- MgO (Fm-3m), Sn on Mg's site, net spin 0 μB at charge +2 and 1 μB at charge +1: r²SCAN + one-dimensional multiphonon theory with HSE06 coupling (remark: one charge is never the lowest (negative U); from an extrapolated curve; near or past the s-wave limit, so it only shows fast capture; such values missed their lab check badly, and real capture can be far faster) direct multiphonon capture cross-section at 300 K (electron capture at charge +2) 3.2e-12 cm²
- Si$_{0.5}$Ge$_{0.5}$(100) (2×1), H-capped on every dimer atom, with 6.5 nm⁻² of extra O added, recoil ejection of SiHO2 from the surface, kick along the outward normal to the group SiHO2 as a whole with ligands that it shared with its neighbours, which has 1 Si-O, 1 O-Ge and 1 O-Si bonds to the surface and whose Si lies 1.21 Å below the highest atom, 1.22 nm² cell at 0 K, one trajectory after a recoil of 16.16 eV: r²SCAN molecular dynamics gain in potential energy (at 7.74 fs) 3.16 eV, gain in potential energy (at 16.42 fs) 6.53 eV, gain in potential energy (at 26.92 fs) 8.21 eV, gain in potential energy (at 38.92 fs) 9.71 eV, gain in potential energy (at 52.79 fs) 10.35 eV, gain in potential energy (at 68.34 fs) 10.26 eV
- α-quartz SiO2 (P3221), interstitial B, net spin 0 μB at charge +3 and 1 μB at charge +2: DD-r²SCAN (remark: one charge is never the lowest (negative U); an unsure charge correction; such values missed their lab check) relaxation energy (charge +3, from the geometry of charge +2) 3.88 eV
- MFM capacitor at 0 V (ferroelectric: Pca21 Hf$_{0.5}$Zr$_{0.5}$O$_{2}$ (111), both electrodes: Pt (111)), 6 cation planes thick, ordered alloy, fcc Pt strained to fit the film, abrupt single-domain model, polarization counted from cubic fluorite, with Ta in place of all the outermost cations and 1/2 O added for each outermost cation at its top interface, at the bottom electrode: r²SCAN+rVV10 (remark: this method missed its lab check; an electrode reconstructed; includes any change in the interface's bonding) change in the electron barrier on polarization switching (pointing away from the electrode minus toward it) -0.08 eV, effective screening length -0.012 Å
- H$_{2}$O adsorbed on C$_{6}$H$_{6}$-precovered Mo(110) with 1.7 C$_{6}$H$_{6}$ per nm², surface cell area 1.75 nm²: RPBE//rev-vdW-DF2 (remark: the same calculation in rev-vdW-DF2 missed its lab check on clean surfaces; the clean surface's cell may differ in width) change in adsorption energy from the clean surface (positive if weaker) 0.18 eV
- interstitial N at the coincidence interface of tetragonal MoSi2(110) with TiN(001), Γ = 1/1.06 atoms/nm², 6:12 interface supercell, twisted by 1.7°, TiN lattice strained 2.7% and -3.8%: r²SCAN (remark: not checked against measurements; an idealized interface, with no sites tried inside the TiN) free-surface segregation energy from an interstitial site in bulk MoSi2 (negative if bound) (solute on the TiN fracture surface) -1.97 eV
- cubic NZr (#225), beryllium on the nitrogen site: optB86b-vdW on r²SCAN geometries (remark: not checked against measurements) solution energy (against bulk Be and N2) 4.96 eV
- β-Si$_{3}$N$_{4}$(0001) with NH$_{2}$ at 6.0 × 10¹⁴ cm⁻² and NH at 6.0 × 10¹⁴ cm⁻², reaction N-InMe(NH2)* + NH3 → N-In(NH2)2* + CH4 (co-reactant's ligand exchange; following N-H* + InMe3 → N-InMe2* + CH4 and then N-InMe2* + NH3 → N-InMe(NH2)* + CH4; the grafted In is bonded to one N and two NH2 of the surface), 1.50 nm² supercell: r²SCAN+rVV10 (remark: not checked against measurements) adsorption energy before reaction (negative if bound) -0.41 eV, reaction energy (from the separated reactants to the separated products) -0.48 eV, reaction energy (from the separated reactants to the adsorbed products, before desorption) -0.65 eV, desorption energy of the gaseous product 0.17 eV